First-principles data

- Sr2ScS3F [I4mm]: revPBE (remark: doubtful) hole mass (harmonic mean over directions) 0.635 m_e
- HfSiO4 [F-43m]: DFT-r2SCAN (remark: doubtful) hole mass (harmonic mean over directions) 1.965 m_e
- wurtzite-derived ZnSiN2: DFT (LDA) (remark: doubtful) hole mass (harmonic mean over directions) 1.211 m_e
- InGa2N3 [I-4m2]: DFT-PBE hole mass (harmonic mean over directions) 0.230 m_e